First-principles data

| Formula | System | Method | Remark | Isotropic hyperfine parameter a for ⁴⁷Ti [MHz] | A$_{dip}$(⁴⁷Ti) (A∥ = A$_{iso}$ + 2A_dip) [MHz] |
|---|---|---|---|---|---|
| rutile (TiO$_{2}$) | Cu substitutional on Ti, charge 0, spin 3/2, about C1 symmetry, nucleus: Ti with 6 O at 1.88 to 2.10 Å, 3.49 Å from the atom with the most spin | PBEsol on HSE06 geometries | hardly checked against measurements for such a metal; a lower, rearranged state exists | -0.43 | -0.17 |